DFT results

Within HSE12s, the (10-11) surface of V2Pd2C in R-3m (7.3 Å film) (remark: doubtful: it includes the strain energy of another functional's geometry) is found to have a surface energy per unit area of 1.92 J/m².
TaAu₂Cu(110) in P4mm, tetragonal (film 4.1 angstroms in thickness) was studied in MS-PBEl (remark: doubtful: it includes the strain energy of another functional's geometry), where its surface energy per unit area equals 1.61 J/m².